{"compound": "rhombohedral SnSi6C7", "space_group": "R3m", "system": "-2.25% [0001] uniaxial strain", "method": "GFN1-xTB (tight binding)", "reciprocal of the direction-averaged inverse hole effective mass [m_0]": 1.092}